Calculated properties

According to PET-OMat-S+D3(BJ) (machine-learned potential), C6H8N2O2 [P2_1/c] (at a pressure of 3 GPa) has a lowest optical phonon at the zone centre (negative if imaginary) of 59.98 cm⁻¹.